Computed values

compound & case & theory & remark & result \\
\hline
NbOBr → NbO + Br (gas phase) & - & ωB97M-V//ωB97X-D3(BJ) & not checked against measurements & ΔE$_{diss}$(0 K) 3.87 eV \\
a-InGaZnO$_4$ at a low density of 5.24 g/cm³ & O atom (neighbours Ga at 1.84 Å (which has 4 O), Zn at 1.88 Å (3 O), In at 2.15 Å (5 O); 2.98 Å from the defect) at an O vacancy (charge +2; the missing O was bonded to 1 In, 1 Ga and 1 Zn; nearest metals In at 2.2 Å, Zn at 2.2 Å, Ga at 2.8 Å, Zn at 3.1 Å and In at 3.5 Å) & r2SCAN with a full core hole & such values missed their lab check; a learned potential made the glass; includes a lasting rearrangement of the glass & chemical shift of the O K absorption edge onset vs. the same atom with the defect absent 0.25 eV; defect-induced shift of the same atom's O K-edge absorption centroid 0.12 eV \\